Calculated properties

DD-r2SCAN gives interstitial carbon in ZB GaAs (net spin 2 μB at charge 0 and 1 μB at charge -1) (remark: the spin is unsure; such values missed their lab check) a reorganisation energy λ for q = 0, starting at the q = -1 equilibrium geometry of 0.38 eV and a reorganisation energy λ for q = -1, starting at the q = 0 equilibrium geometry of 0.46 eV.

RPBE gives adsorbed Re cluster of size n = 6 on Co(0001) (lowest heaped or upright form) a minimum Re–Re distance within the cluster of 2.41 Å, a min. distance to a surface cobalt atom of 2.40 Å, a cluster net charge from Bader analysis of 0.20 e, a net Hirshfeld spin moment of the cluster of 1.9 Bohr magnetons and an adhesion energy relative to the free cluster frozen in its supported geometry (positive = bound) of 12.78 eV.

r2SCAN meta-GGA gives Ni2Si [Pnma] (Co2Si-type structure, axes b < a < c, in shear on (010) along [001], other stresses relaxed) a Cauchy shear stress at 1.4% shear strain of 0.93 GPa, a Cauchy shear stress at 3.5% shear strain of 2.28 GPa, a Cauchy shear stress at 7% shear strain of 4.40 GPa, a Cauchy shear stress at 10.5% shear strain of 5.69 GPa, a Cauchy shear stress at 14% shear strain of 6.25 GPa and a Cauchy shear stress at 17.5% shear strain of 6.39 GPa.

DD-RSH-CAM gives interstitial ruthenium in ordered AlSb0.75As0.25 [No. 215] (an ordered alloy) (remark: a lower state may be missing; this method missed its lab check on levels) a ZPL position for electron capture by a center of charge +1 of 0.96 eV, a Franck–Condon relaxation energy on electron trapping by the +1 charge state of 0.15 eV, an average phonon energy for electron capture in charge state +1 of 25 meV, a lower bound on the Huang–Rhys factor S for electron capture in charge state +1 of 5.8, a classical energy barrier to non-radiative electron capture by the defect in charge state +1 of 1.13 eV and a vertical emission energy for radiative electron capture by the +1 state of 0.81 eV.

harmonic transition-state theory on r2SCAN+rVV10//rev-vdW-DF2 gives the reaction Al(C2H5)3* → Al(C2H5)2* + C2H5* on Al/Sc-terminated Al3Sc(111) precovered with 6.9 Cl per nm² (1.16 nm² cell) (remark: the same calculation in rev-vdW-DF2 missed its lab check on clean surfaces' barriers; the layer rearranges into a higher form than its reference, and a lower one may exist; may be too fast, as any rise to the separated fragments isn't counted) a log10 of the forward rate constant in s⁻¹ at 200 °C of 7.4, a log10 of the forward rate constant in s⁻¹ at 300 °C of 7.9 and a log10 of the forward rate constant in s⁻¹ at 400 °C of 8.3.

ωB97M-V/SMD//B3LYP-D4 predicts that aqueous Si-N bond scission in Si(NH2)3-NHSiH3 (a cluster representing silicon nitride) by H3PO4 in the presence of H3O⁺ (3 further explicit waters, etchant at 1 mol/L, its parts already together, associative path) (remark: this method missed its lab check) has a ΔG_RC relative to isolated reactants (T = 25 °C) of -36.0 kJ mol⁻¹, a Gibbs energy of activation Δ‡G for TS1 measured from the isolated reactants (formation of the Si-O bond, 25 °C) of -23.6 kJ mol⁻¹, a relative free energy of the second transition structure (H transfer) at 25 °C, with the sum of the isolated reactants set to zero of -78.8 kJ mol⁻¹ and a Gibbs free energy of TS3 (Si-O bond formation) relative to the separated reactants at 25 °C of -71.1 kJ mol⁻¹.

r2SCAN+rVV10 gives dicobalt hexacarbonyl tert-butylacetylene adsorbed on fluorinated rutile SnO2(110), with 4.7 terminal F and 4.7 bridging F per nm² (coverage 0.78 per nm², intact) (remark: the gap nearly closes, so it's sensitive to the cell and method) a net charge of the adsorbed species by Bader partitioning of 0.83 e, a shift in the local vacuum level above the surface upon adsorption of -2.80 eV and an absolute net spin population of the adsorbate from Hirshfeld analysis of 0.83 Bohr magnetons.

PBEsol ΔSCF on r2SCAN+rVV10 geometries gives a Br atom (no bond to the surface; accepting 3 H bonds from N) of reacted HBr (split into Br (with no bond to the surface) and H (on N)) on NH2/NH-terminated β-Si3N4(10-10) with 4.5 NH2 nm⁻² and 4.5 NH nm⁻² (coverage 0.76 per nm²) (remark: its lab check passed, but had no case like this; other products may be lower) a Br 3d5/2 core ionization energy (relative to the vacuum level of the surface with no adsorbate, calibrated using one experimental peak) of 72.04 eV.

r2SCAN molecular dynamics predicts that the recoil ejection of GeH2SiF3 from the surface of slab of Si0.5Ge0.5(100)-(2×1) with each dimer atom capped by a single H and HF subsequently added at an areal density of 4.9 nm⁻² (kick along the outward normal to the group GeH2SiF3 as a whole, which has 1 Ge-Si bond to the surface and whose Ge lies 1.66 Å below the highest atom, 1.22 nm² cell at 0 K, one trajectory after a recoil of 4.507 eV) (remark: may be off, as the trajectory didn't conserve energy well) has a potential energy change at 22.3 fs of 0.49 eV, a potential energy change at 47.8 fs of 1.17 eV, a potential energy change at 76.3 fs of 1.89 eV, a potential energy change at 110.8 fs of 2.44 eV, a potential energy change at 161.8 fs of 2.78 eV and a potential energy change at 404.8 fs of 3.06 eV.

LAK on r2SCAN geometries predicts that an O atom (bonded to 4 In; 3.52 Å from the defect) at an O vacancy holding one H (charge +1; as H on metal; the missing O was bonded to 2 In and 1 Ga; nearest metals Ga at 1.9 Å, In at 2.1 Å, In at 2.7 Å, In at 3.3 Å and In at 3.5 Å) in amorphous In-Ga oxide (In:Ga = 2:1) (remark: such values missed their lab check; a learned potential made the glass) has an oxygen-17 quadrupolar coupling C_Q of -2.48 MHz.

LAK + Landauer transport predicts that Si at the Σ3 (111)[1-10] STGB of W (bcc) (interstitial, 1.44 solute atoms per nm²) (remark: the same calculation in r2SCAN missed its lab check on pure metals' clean boundaries; the functionals differ widely on the added resistance; may not be converged) has an excess specific resistance relative to the clean boundary of -0.040 fΩ m², a specific resistance of 1.63 fΩ m², an average electron reflection coefficient of 54.6 % and a Landauer conductance per unit cross-sectional area of 0.3346 ×10¹⁵ S/m².

HSE06 ΔSCF on r2SCAN geometries gives a Ga atom (neighbours O at 1.82, 1.84 and 1.88 Å; H at 1.59 Å; nearest metal Ga at 2.87 Å; 1.59 Å from the defect) at an O vacancy holding two H (charge +2; as one H on metal and a hydroxyl; the missing O was bonded to 3 Ga; nearest metals Ga at 1.8 Å, Ga at 2.1 Å, Ga at 2.1 Å, Ga at 3.1 Å and Ga at 3.6 Å) in amorphous In-Ga-O with In:Ga = 1:5 (remark: not checked against measurements; a learned potential made the glass; without the cell's charged background, about 0.2 eV higher per unit of positive charge) a Ga 2p BE shift vs. mean Ga BE of the defect-free film of -0.03 eV.

GGA-PBEsol predicts that Janus monolayer Si2STe of SnS type with Si–S in the top sublayer and Si–Te in the bottom sublayer (in a form with no polar shift, on the polar form's lattice) (remark: not checked against measurements; the gap closes away from the polar form, so it's sensitive to the k-mesh; the gap closes, so it's sensitive to the k-mesh) has an energy relative to the polar phase of 210.74 meV per 4-atom cell.

HSE06 on r2SCAN geometries predicts that a Zn atom (bonded to 4 O; 2.85 Å from the defect) at an O vacancy holding two H (charge +2; as one H on metal and a hydroxyl; the missing O was bonded to 1 Ga and 3 Zn; nearest metals Zn at 1.8 Å, Zn at 1.9 Å, Ga at 2.2 Å, Zn at 2.9 Å and Ga at 3.3 Å) in amorphous phase of In-Ga-Zn-O with 1:3:2 cation stoichiometry (remark: such values missed their lab check; a learned potential made the glass) has a ⁶⁷Zn C_Q of 35.8 MHz.

transition-state theory with Eckart tunneling on PBE0-D3(BJ)//ωB97X-D3(BJ) predicts that the insertion RhH(CO)4(g) + GeH2(g) → Rh(GeH3)(CO)4(g) (remark: the same calculation in ωB97M-V missed its lab check on rates; a lower saddle may exist; overstated, as the saddle lies below the reactants; may be far slower at low pressure) has a log10 of the high-pressure-limit rate constant (cm³ molecule⁻¹ s⁻¹) at 100 °C of -9.5, a log10 of the high-pressure-limit rate constant (cm³ molecule⁻¹ s⁻¹) at 200 °C of -9.5, a log10 of the high-pressure-limit rate constant (cm³ molecule⁻¹ s⁻¹) at 300 °C of -9.5 and a log10 of the high-pressure-limit rate constant (cm³ molecule⁻¹ s⁻¹) at 400 °C of -9.6.

PBEsol on r2SCAN+rVV10 geometries predicts that a short-circuited TiN(111)/Hf0.5Zr0.5O2(001)/TiN(111) capacitor with a polar Pca2_1 film and N-terminated electrodes (8 cation planes thick, ordered alloy, rock-salt TiN strained to fit the film, abrupt single-domain model, polarization counted from cubic fluorite, with 1/2 O added for each outermost cation at its top interface) (remark: not checked against measurements; an electrode reconstructed; such voltages were far off in lab checks, mostly with the wrong sign) has a built-in bias from the top-minus-bottom electron barrier difference at zero electric displacement of -0.34 V.